AgTlTe [No. 62], (010) face, 9.9 Å film by HSE06@PBE => calculated minimum direct band gap 1.808 eV